According to DD-r2SCAN, Au on Zr's site in monoclinic ZrO2 [P21/c] (net spin 1 μB at charge +2 and 0 μB at charge +1, in a metastable form at charge +1) (remark: the host also self-traps holes; such values missed their lab check) has an E_abs for hole photoemission to the valence band from q = +2 (vertical) of 2.02 eV.